First-principles data

We ran r²SCAN on In3Au2Sb2P3 [Cm] (remark: doubtful: the cell and its end members may not have kept one structure) and found that its energy of mixing from In3Au2Sb5 and In3Au2P5 in the C2/m structure is 22.52 meV/atom.